Simulation summary

Compound	Theory	log₁₀ of the free-hole density n_h in cm⁻³	Thermal ionisation energy of the acceptor [eV]	Common logarithm of the compensating charge per cubic centimetre	Thermodynamic supersaturation [eV]
4H-SiC:Al ([Al] = 10^20.7 cm⁻³, growth temperature 1700 °C, anion share 1)	VASP (PBEsol)	20.70	0.160	17.75	0.399